Computed values

r²SCAN+rVV10 run on Re(0001) with 1.0×10¹⁴ cm⁻² O adsorbed on the terrace, etch step *ReO2 + *O → ReO3(g) (the Re is an adatom, and takes O from the terrace), 1.05 nm² surface cell finished: rhenium-oxygen distance in the transition-state geometry, for the bond that forms = 2.04 Å, Re–O separation at the saddle point (shortest of 3 bonds broken in the reaction) = 2.12 Å, length of the longest of 3 scissile Re-O bonds in the transition-state geometry = 4.47 Å, ω_imag at the TS, lower bound on its absolute value = 79 cm⁻¹